additional B atom in a-Ti35Si22N43, in one cell, at the most stable site, with nearby atoms Si 1.96, Si 1.99, Si 2.01, Si 2.28, Ti 2.45, Ti 2.73, Ti 2.78 Å away, without zero-point energy | PBEsol on rescaled r²SCAN geometries (remark: not checked against measurements; a learned potential made the glass) | ΔE_sol per atom at the most stable site, referenced to α-B (rhombohedral): -0.19 eV